## indium sulfide (R-3c), Cd-on-In substitution (CdIn), 1 in every 12 substituted
DFT (PBE) results
remark: doubtful
total spin magnetic moment of the cell: 0.950 μB

## Sc2GaN3 (P-3m1), (10-10) surface, 10.8 Å film
DFT (PBEsol) results
E_vac − E_VBM: 4.35 eV

## NbW3S8 (Pmm2), neutral W vacancy (site 1 of 3), 24-atom cell
PBE+D3(BJ) results
average outward relaxation of the first-neighbor shell around the defect: 0.021 Å
largest host-atom relaxation distance: 0.083 Å

## Na2LaLuO4 (I-4m2)
RPBE results
hole effective mass m_h* harmonically averaged over directions: 1.148 m0
Hill shear modulus: 46.38 GPa
polycrystalline Young's modulus (Hill): 118.2 GPa
highest Γ-point phonon frequency of the simulation cell: 426.2 cm-1
Poisson's ratio ν_H in the Hill approximation: 0.275
longitudinal wave speed c_L in a polycrystal: 5.076 km/s